[rMS-RPBEl] In4AgNi in P4/mmm, #123: mean atomic volume = 21.7 Å³/atom
[SevenNet-l3i5 (machine-learned potential)] ZnGeIn4O8 in R3m, #160: E_form = -1.40 eV atom⁻¹
[HISS] AgSrO2 in P4/mmm, #123, uniaxial strain ∥ [001]: +1.6%: mean atomic volume = 14.8 Å³/atom
[MS-PBEl] Sc2LuN in R-3m, #166: E_form = -0.85 eV atom⁻¹
[DFT-PBEsol] Sc3GaPb in Pm-3m: speed of sound (longitudinal, polycrystalline) = 4.465 km/s, polycrystalline shear wave velocity = 2.614 km/s, Debye temperature from elastic wave velocities = 295.1 K
[GAM] Ta3ZrSi4Te4 in I4mm, #107, +2.4% (001) biaxial strain: electronic DOS in a window of about ±0.4 eV centered on the Fermi energy = 0.401 states/eV per atom
[DFT-PBEsol] TlPS3 in Immm: E_form = -0.34 eV atom⁻¹
[DFT (LDA)] alpha-tin monosulfide in Pnma, #62 (remark: doubtful: it relaxed to a cell whose proportions differ from the given one's by over 8%): calculated band gap = 0.53 eV [experiment: band gap 1.1 eV (orthorhombic, approximate)]
[DFT-r2SCAN] BiRbOTe in R3m, #160: average electron effective mass = 0.29 m_e
[DFT-PBEsol] Al7P2N3Sb2 in R3m, #160: E_form = -0.48 eV atom⁻¹
[DFT-r2SCAN] CdHgSe2 in Pmc21, #26: E_form = -0.50 eV atom⁻¹
[DFT-r2SCAN] CaRbH2F in P4/mmm, #123, uniaxial strain ∥ [100]: +1.6%: frequency of the lowest Γ-point optical mode (negative values denote imaginary frequencies) = 65.59 cm^-1, direction-averaged optical dielectric constant = 2.635, n∞ (orientational average) = 1.623
[N12] PtTa2 in I4/mmm, #139: electronic DOS in a window of about ±0.2 eV centered on the Fermi energy = 0.973 states/eV per atom, mean Fermi velocity ⟨vF⟩ = 3.813 10⁵ m/s, second-order elastic constant C11 = 352.3 GPa, second-order elastic constant C12 = 167.3 GPa, second-order elastic constant C13 = 183.4 GPa, second-order elastic constant C33 = 390.8 GPa
[PET-MAD-S 1.6 (machine-learned potential)] Ti2NbTaC3 in R3m, #160 (remark: without LO-TO splitting): highest-frequency Γ mode without LO–TO splitting = 692 cm^-1
[optPBE-vdW] In8As5Sb3 in R3m, #160 (remark: doubtful: it includes the strain energy of another functional's geometry): E_form = -0.14 eV atom⁻¹
[HSE12] Lu2ZrN3 in P-3m1: electronic DOS in a window of about ±0.4 eV centered on the Fermi energy = 0.138 states/eV per atom
[rVV10] beta-lead(II) oxide, +0.5% (100) biaxial strain (remark: without LO-TO splitting): highest-frequency Γ mode without LO–TO splitting = 392 cm^-1
[DFT-HSE06] Al3BP4 in Pmm2, #25: calculated direct gap Eg,dir = 1.652 eV
[PBEsol+SOC] MgHfPtZn in F-43m, at 10 GPa: electronic DOS in a window of about ±0.2 eV centered on the Fermi energy = 0.406 states/eV per atom, mean Fermi velocity ⟨vF⟩ = 3.831 10⁵ m/s
[DFT-r2SCAN] In3GaAsPSb2 in Cm: mean atomic volume = 29.4 Å³/atom
[DFT-PBEsol] GaLiSeS in I212121, #24, +0.75% (001) biaxial strain: static dielectric constant = 8.4
[DFT (LDA)] Hf2HgZnLa2As6 in Pm, #6 (remark: doubtful: it includes the strain energy of another functional's geometry): E_form = -0.85 eV atom⁻¹
[DFT-PBEsol] GaLi2O2F in P-3m1, #164: mean atomic volume = 8.6 Å³/atom
[DFT-r2SCAN] AlAu in P4/nmm, #129: mean atomic volume = 16.8 Å³/atom